Crystal & Symmetry & Case & Functional & Formation energy per atom [eV/atom] & experimental value \\
\hline
triclinic V$_{2}$Lu$_{3}$Li$_{5}$O$_{10}$ & P$\bar{1}$, #2 & - & r2SCAN+U+rVV10 & -2.88 & - \\
monoclinic AlAgSiS$_{4}$ & Pc, #7 & - & DFT-r2SCAN & -0.83 & - \\
Nb9Ru4Os3 & Pm-3m & - & DFT-PBE & -0.19 & - \\
cubic TlNaCl$_{2}$ & Fd$\bar{3}$m, #227 & - & r2SCAN+rVV10 & -1.64 & - \\
monoclinic Ir$_{11}$Gd$_{2}$B$_{4}$ & C2/m, #12 & - & DFT-r2SCAN & -0.35 & - \\
orthorhombic Re$_{2}$U & Cmcm, #63 & - & DFT-PBE & -0.01 & - \\
trigonal Al$_{3}$FeBa$_{2}$O$_{8}$ & P3, #143 & - & r2SCAN+U & -3.07 & - \\
orthorhombic CrRbCl$_{3}$ & Cmcm, #63 & - & r2SCANh & -1.85 & - \\
tetragonal SnF$_{4}$ & I4$_{1}$/a, #88 & - & r2SCAN+rVV10 & -2.67 & SnF4 (I4/mmm): formation enthalpy -1188 kJ/mol (298.15 K) \\
tetragonal ZrLiAs$_{2}$ & P4/nmm, #129 & - & DFT-r2SCAN & -0.93 & - \\
Li4Mn5O11 & P-1 & - & r2SCAN+U & -2.04 & - \\
triclinic VBrOF$_{6}$ & P$\bar{1}$, #2 & - & r2SCAN+D4 & -2.02 & - \\
tetragonal NiCr$_{2}$P & I$\bar{4}$, #82 & - & DFT-r2SCAN & -0.28 & - \\
trigonal PtLa$_{4}$O$_{5}$ & P$\bar{3}$m1, #164 & - & DFT-PBE & -2.97 & - \\
RbLiF2 & P4/nmm & - & DFT-r2SCAN & -2.90 & - \\
Sr3Pt17Au5 & C2/m & - & DFT-r2SCAN & -0.39 & - \\
triclinic Cr$_{6}$Cu$_{3}$Na$_{4}$Se$_{12}$ & P1, #1 & - & r2SCAN+rVV10 & -0.79 & - \\
zinc-blende AlAs & - & - & DFT-r2SCAN & -0.63 & formation enthalpy -27.8 kcal/mol (298 K) \\
orthorhombic GaRhRuGe$_{2}$ & Pcca, #54 & - & DFT-r2SCAN & -0.44 & - \\
orthorhombic ScNdO$_{3}$ & Pnma, #62 & - & DFT-r2SCAN & -3.79 & - \\
D019 InSc$_{3}$ & - & - & DFT-r2SCAN & -0.38 & - \\
BaCu2O2 & Pna21 & - & DFT-r2SCAN & -1.40 & - \\
monoclinic Fe$_{2}$SeI$_{4}$ & C2, #5 & - & DFT-PBE & -0.17 & - \\
RbLiY2Te4 & R-3m & - & DFT-r2SCAN & -1.60 & - \\
rhombohedral MoLi$_{2}$NaF$_{6}$ & R3, #146 & - & r2SCAN+U & -2.99 & - \\
MnHfF8 & C2/c & - & r2SCAN+rVV10 & -3.32 & - \\
tetragonal Y$_{3}$C$_{4}$S & P4/mmm, #123 & - & DFT-r2SCAN & -0.75 & - \\
tetragonal VNaH$_{4}$ & P4/mmm, #123 & spin polarization neglected & DFT-r2SCAN & -0.10 & - \\
hexagonal UNBr & P6$_{3}$/mmc, #194 & - & r2SCAN+rVV10 & -1.50 & - \\
tetragonal Os$_{6}$LaB$_{2}$C & I4/mmm, #139 & - & DFT-PBE & -0.06 & - \\
monoclinic BiLaK$_{2}$Te$_{4}$ & P2/m, #10 & - & HSE06+D3 & -1.19 & - \\
tetragonal NiW & I4$_{1}$/amd, #141 & - & DFT-r2SCAN & 0.23 & - \\